the AlHfNbO₆(100) surface (space group P4₂nm) (9.3 Å film) was studied in PBEsol, where its surface energy γ equals 1.2 J m⁻².